Calculated properties

| Formula | System | Theory | Remark | Result |
|---|---|---|---|---|
| amorphous In-Ga-Zn oxide (In:Ga:Zn = 5:1:6) | O atom (bonded to 1 Ga and 2 Zn; 3.20 Å from the defect) at interstitial H (charge +1; as a hydroxyl; nearest metals Ga at 2.6 Å, In at 2.7 Å, In at 2.8 Å, In at 2.9 Å and Zn at 3.3 Å) | HSE06 on r2SCAN geometries | such values missed their lab check; a learned potential made the glass | oxygen-17 quadrupolar coupling C_Q 5.26 MHz |
| amorphous In-Ga-Zn-O (In:Ga:Zn = 1:3:2) | O atom (bonded to 3 Ga; 2.63 Å from the defect) at an O vacancy holding one H (charge -1; as H on metal; the missing O was bonded to 2 Ga and 1 Zn; nearest metals Ga at 1.6 Å, Zn at 1.7 Å, Ga at 1.9 Å, Ga at 2.9 Å and Zn at 3.4 Å) | HSE06 on r2SCAN geometries | such values missed their lab check; a learned potential made the glass; it may ionize in a larger cell; metals trap two of the electrons, and in HSE06 such forms are almost never as stable as charge +1 | oxygen-17 quadrupolar coupling C_Q 5.41 MHz |
| amorphous In-Ga-Zn-O (In:Ga:Zn = 2:1:3) | O atom (bonded to 1 Ga and 2 Zn; to 1 Ga and 3 Zn without the defect; 2.23 Å from the defect) at an O vacancy (charge +2; the missing O was bonded to 2 Ga and 2 Zn; nearest metals Ga at 1.9 Å, Zn at 2.4 Å, Ga at 2.4 Å, Zn at 2.5 Å and Zn at 3.6 Å) | DFT (r2SCAN) | such values missed their lab check; a learned potential made the glass; includes a lasting rearrangement of the glass | oxygen-17 quadrupolar coupling C_Q 5.25 MHz; η (EFG) 0.77 |
| amorphous In-Zn-O with In:Zn = 1:2 | O atom (bonded to 1 In and 3 Zn; 3.33 Å from the defect) at an O vacancy holding two H (charge +2; as one H on metal and a hydroxyl; the missing O was bonded to 2 In and 1 Zn; nearest metals Zn at 1.9 Å, In at 2.0 Å, In at 2.0 Å, In at 3.2 Å and Zn at 3.9 Å) | HSE06 on r2SCAN geometries | such values missed their lab check; a learned potential made the glass | oxygen-17 quadrupolar coupling C_Q 2.68 MHz |
| amorphous Ga-Zn oxide (Ga:Zn = 2:1) | O atom (bonded to 3 Ga; 3.15 Å from the defect) at interstitial H (charge -1; as H on metal; nearest metals Ga at 1.5 Å, Zn at 2.2 Å, Ga at 2.7 Å, Ga at 3.2 Å and Zn at 3.7 Å) | DFT (r2SCAN) | such values missed their lab check; a learned potential made the glass; usually not the lowest form at this charge | oxygen-17 quadrupolar coupling C_Q 5.91 MHz; η (EFG) 0.11 |
| amorphous In-Ga oxide (In:Ga = 1:5) | O atom (bonded to 1 In and 2 Ga; 2.94 Å from the defect) at an O vacancy (charge +2; the missing O was bonded to 1 In and 2 Ga; nearest metals Ga at 2.2 Å, Ga at 2.4 Å, Ga at 2.8 Å, Ga at 2.8 Å and In at 2.9 Å) | HSE06 on r2SCAN geometries | such values missed their lab check; a learned potential made the glass | oxygen-17 quadrupolar coupling C_Q 7.28 MHz |
| amorphous In-Ga-O with In:Ga = 1:2 | O atom (bonded to 1 In and 2 Ga; 2.90 Å from the defect) at interstitial H (charge +1; as a hydroxyl; nearest metals Ga at 2.3 Å, In at 2.6 Å, In at 2.6 Å, Ga at 2.7 Å and Ga at 2.7 Å) | DFT (r2SCAN) | such values missed their lab check; a learned potential made the glass | oxygen-17 quadrupolar coupling C_Q 5.39 MHz; η (EFG) 0.57 |
| amorphous In-Ga-Zn-O (In:Ga:Zn = 3:1:2) | O atom (bonded to 3 In and 1 Ga; 3.69 Å from the defect) at interstitial H (charge -1; as a hydroxyl; nearest metals Ga at 2.6 Å, In at 2.7 Å, In at 2.7 Å, Zn at 2.8 Å and Zn at 2.8 Å) | DFT (r2SCAN) | such values missed their lab check; a learned potential made the glass; metals trap two of the electrons, and in HSE06 such forms are almost never as stable as charge +1; includes a lasting rearrangement of the glass | oxygen-17 quadrupolar coupling C_Q 2.47 MHz; η (EFG) 0.42 |
| amorphous In-Ga-Zn-O (In:Ga:Zn = 1:4:1) | O atom (bonded to 2 Ga and 1 Zn at 1.84 to 2.00 Å), undefected host, quenched structure no. 8 | HSE06 on r2SCAN geometries | such values missed their lab check; a learned potential made the glass | oxygen-17 quadrupolar coupling C_Q 5.43 MHz |
| amorphous In-Ga-Zn-O (In:Ga:Zn = 5:1:3) | O atom (bonded to 2 In and 1 Zn; to 3 In and 1 Zn without the defect; 2.40 Å from the defect) at interstitial H (charge -1; as a hydroxyl; nearest metals In at 2.3 Å, Zn at 2.5 Å, In at 2.5 Å, In at 2.7 Å and Zn at 3.0 Å) | DFT (r2SCAN) | such values missed their lab check; a learned potential made the glass; metals trap two of the electrons, and in HSE06 such forms are almost never as stable as charge +1; includes a lasting rearrangement of the glass | oxygen-17 quadrupolar coupling C_Q 4.73 MHz; η (EFG) 0.16 |
| amorphous In-Ga-O with In:Ga = 3:1 | O atom (bonded to 2 In and 1 Ga; to 3 In and 1 Ga without the defect; 2.79 Å from the defect) at an O vacancy holding two H (charge 0; as two H on metals; the missing O was bonded to 2 In and 2 Ga; nearest metals Ga at 1.8 Å, In at 2.3 Å, Ga at 2.5 Å, In at 2.6 Å and Ga at 3.5 Å) | DFT (r2SCAN) | such values missed their lab check; a learned potential made the glass | oxygen-17 quadrupolar coupling C_Q 4.99 MHz; η (EFG) 0.46 |
| amorphous In-Ga-Zn-O (In:Ga:Zn = 1:3:6) | O atom (bonded to 2 Ga and 1 Zn; 3.93 Å from the defect) at an O vacancy holding one H (charge +1; as H on metal; the missing O was bonded to 1 In, 1 Ga and 2 Zn; nearest metals Zn at 1.9 Å, Zn at 2.0 Å, Ga at 2.4 Å, In at 2.4 Å and Zn at 2.9 Å) | DFT (r2SCAN) | such values missed their lab check; a learned potential made the glass | oxygen-17 quadrupolar coupling C_Q 4.67 MHz; η (EFG) 0.82 |